Calculated properties

Within AM05, the (0001) surface of dhcp Co (space group P63/mmc) (4.0 Å film) is found to have a magnetic moment of 1.64 μB per atom.